Formula  Theory  Remark  E<sub>m</sub> of the Si–vacancy complex on Rh sites, ∥ [-111] [eV]  E<sub>m</sub> of the Si–vacancy complex on Rh sites, ∥ [1-45] [eV]  Migration energy of the Si interstitial or interstitialcy along [1-45] [eV]
silicon impurity diffusion along the Σ7 [-111](321) STGB of FCC rhodium  GGA-PBEsol  the same calculation in r2SCAN missed its lab check  1.37  1.58  2.55